Simulation summary

Pb$_8$AgCs$_7$ (No. 205) by r²SCAN+rVV10 => ΔE$_f$ -0.34 eV/atom
Ra2HfO4 (Pbam) by HSE06 => ΔE$_f$ -2.92 eV/atom
Nb$_2$Ti$_2$Cu$_3$O$_{12}$ (No. 201) by r²SCAN+U => ΔE$_f$ -2.39 eV/atom
In$_6$S$_7$ (No. 59) by r2SCAN => ΔE$_f$ -0.66 eV/atom
Sn$_{16}$AuBa$_2$ (No. 227) by r2SCAN => ΔE$_f$ -0.21 eV/atom
KCl (No. 194) by r2SCAN => ΔE$_f$ -2.21 eV/atom [lab value: KCl (NaCl type, Fm-3m): formation enthalpy = -436 kJ/mol]
BeFeGe (No. 107) by r2SCAN => ΔE$_f$ 0.07 eV/atom
Cr$_3$FeO$_6$ (No. 146) by r²SCAN+U => ΔE$_f$ -2.20 eV/atom
kesterite SnZnAg$_2$Te$_4$ by HSE06 => ΔE$_f$ -0.34 eV/atom
GaLi$_2$GeO$_3$N (No. 4) by HSE06 => ΔE$_f$ -1.67 eV/atom
KBiC$_2$O$_6$ (No. 4) by rev-vdW-DF2 => ΔE$_f$ -1.58 eV/atom
Cs2Cd3Te4 (Ibam) by r²SCAN+rVV10 => ΔE$_f$ -0.87 eV/atom
Cs4Si4Te3Se7 (Cc) by r²SCAN+rVV10 => ΔE$_f$ -0.89 eV/atom
CaB$_2$C$_2$ (No. 140) by r2SCAN => ΔE$_f$ -0.43 eV/atom
Al$_8$Sc$_3$Ge (No. 47), without spin polarization by r2SCAN => ΔE$_f$ -0.45 eV/atom
MoTiLi$_2$O$_6$ (No. 146) by r²SCANh => ΔE$_f$ -2.57 eV/atom
ThZr2GeO8 (C2) by r2SCAN => ΔE$_f$ -3.35 eV/atom
LiMgNb3O6 (P6322) by r2SCAN => ΔE$_f$ -2.70 eV/atom
MoTa$_4$HfAs$_6$ (No. 156) by r2SCAN => ΔE$_f$ -0.64 eV/atom
Al$_2$CuCo$_2$Ta$_2$Li (No. 160) by r2SCAN => ΔE$_f$ -0.27 eV/atom
Bi$_{12}$Mg$_{36}$N$_{11}$ (No. 123) by r2SCAN => ΔE$_f$ -0.59 eV/atom
RuReSc$_2$ (No. 123) by r2SCAN => ΔE$_f$ -0.15 eV/atom
Li2SrSiTe2Se2 (Fmm2) by r²SCAN+rVV10 => ΔE$_f$ -1.18 eV/atom
Y5NbMo2O16 (P2/c) by PBEsol => ΔE$_f$ -3.06 eV/atom
Mg4VO5 (P-3m1) by r²SCAN+U => ΔE$_f$ -2.81 eV/atom
Zr$_2$Mg$_7$Y (No. 187) by r2SCAN => ΔE$_f$ 0.07 eV/atom
PtCa$_2$O$_4$ (No. 189) by r2SCAN => ΔE$_f$ -2.18 eV/atom
MgSr$_2$H$_4$F$_2$ (No. 12) by r2SCAN => ΔE$_f$ -1.64 eV/atom
YZrTaN4 (Pnma) by PBEsol => ΔE$_f$ -1.51 eV/atom
MnAl3Sb3Se (R3m) by HSE06 => ΔE$_f$ -0.46 eV/atom
InK$_5$Se$_4$ (No. 31) by r²SCAN+rVV10 => ΔE$_f$ -1.26 eV/atom
TiSe$_3$O$_8$ (No. 206) by r²SCAN+rVV10 => ΔE$_f$ -1.38 eV/atom